Computed values

| Crystal | Method | Al-L bond length in the reactant (L = leaving ligand, bound through I) [angstrom] | Total Mayer-Wiberg bond order to the leaving ligand | Relaxed force constant of the cleaved bond, before cleavage [N/m] | QTAIM charge of the leaving ligand in the reactant [e] | non-ZPE-corrected dissociation energy to fragments in their unrelaxed geometries [kJ/mol] |
|---|---|---|---|---|---|---|
| gas-phase reaction AlHI2 → AlHI + I | PBE0-D3(BJ) | 2.459 | 1.13 | 175 | -0.74 | 365 |